First-principles data

Within RPBE//r²SCAN+rVV10, the reaction Ga(NMe3)* + 3 F* → Ga vacancy + GaF3(NMe3)(g) at a top Ga atom (originally bonded to 3 F and 2 O) on fluorinated β-Ga₂O₃ (010) surface with an F coverage of 11.6 nm⁻² (1.37 nm^2 surface supercell) (remark: not checked against measurements; the surface is metastable, as it has a lower form) is found to have a desorption energy of the etch product of 1.46 eV.

a free-standing (001) film of 6 cation layers cut from polar orthorhombic (Pca21) Hf0.5Zr0.5O2 (polar axis c, Hf and Zr in alternate planes, with 4 H2O taken up on each face and 1 × (H⁺ taken off on the positive face and H⁺ added on the negative face) per 26 Å² cell) was studied in r²SCAN+rVV10 (remark: not checked against measurements), where its effective coordination number in cation layer 1 (counted from the polarization's positive face) equals 6.7, its effective coordination number in cation layer 2 (counted from the polarization's positive face) equals 6.8, its effective coordination number in cation layer 3 (counted from the polarization's positive face) equals 6.8, its effective coordination number in cation layer 4 (counted from the polarization's positive face) equals 6.8, its effective coordination number in cation layer 5 (counted from the polarization's positive face) equals 6.8 and its effective coordination number in cation layer 6 (counted from the polarization's positive face) equals 6.8.